First-principles data

## trigonal In4Al2NSb5 (space group P3m1, trigonal)
MACE-MPA-0 (machine-learned potential) results
lowest q = 0 optical phonon frequency ν_opt (minus sign if imaginary): -40.43 cm⁻¹

## orthorhombic Sc3TaO7 (space group C2221, orthorhombic), -1% biaxial strain in the (001) plane
PBE results
m_e*: 1.44 m_e